DFT results

RPBE on r2SCAN geometries predicts that Sb dissolved in NbSi2 [P6222, No. 180] (chemical potentials bounded by the elemental phases or spontaneous vacancy formation, competing compounds not considered) (remark: the same calculation in r2SCAN missed its lab check) has a Q (V_Si mechanism, equilibrium, Nb-rich, from the most stable site) of 2.01 eV and an equilibrium activation energy Q for diffusion via Si vacancies in the Si-rich limit, measured from its lowest-energy site of 2.80 eV.

RPBE on r2SCAN geometries gives K dissolved in Si2Ti [Cmcm, No. 63] (chemical potentials bounded by the elemental phases or spontaneous vacancy formation, competing compounds not considered) (remark: the same calculation in r2SCAN missed its lab check) a Q (V_Si mechanism, equilibrium, Ti-rich, from the most stable site) of 0.34 eV and an equilibrium activation energy Q for diffusion via Si vacancies in the Si-rich limit, measured from its lowest-energy site of 1.96 eV.

DFT-r2SCAN gives Mg dissolved in MoSi2 [I4/mmm, No. 139] (chemical potentials bounded by the elemental phases or spontaneous vacancy formation, competing compounds not considered) (remark: this method missed its lab check; may not be converged with the cell's size; this route is in doubt) a Q (V_Si mechanism, equilibrium, Mo-rich, from the most stable site) of 2.71 eV and an equilibrium activation energy Q for diffusion via Si vacancies in the Si-rich limit, measured from its lowest-energy site of 3.42 eV.

optB86b-vdW on r2SCAN geometries predicts that Ca dissolved in NiSi2 [Fm-3m, No. 225] (chemical potentials bounded by the elemental phases or spontaneous vacancy formation, competing compounds not considered) (remark: the same calculation in r2SCAN missed its lab check) has a Q (V_Si mechanism, equilibrium, Ni-rich, from the most stable site) of 0.77 eV and an equilibrium activation energy Q for diffusion via Si vacancies in the Si-rich limit, measured from its lowest-energy site of 1.26 eV.